{"compound": "tantalum(IV) telluride", "space_group": "Pa-3", "method": "PBE+D3(BJ)", "formation energy [eV/atom]": 0.07}
{"compound": "LaCu2Si", "space_group": "R-3m", "method": "DFT (PBE)", "formation energy [eV/atom]": -0.37}
{"compound": "WMoMnB2", "space_group": "Cmmm", "method": "DFT (PBEsol)", "formation energy [eV/atom]": -0.49}
{"compound": "TaSiC2", "space_group": "P3m1", "method": "MACE-MPA-0 (machine-learned potential)", "formation energy [eV/atom]": 0.03}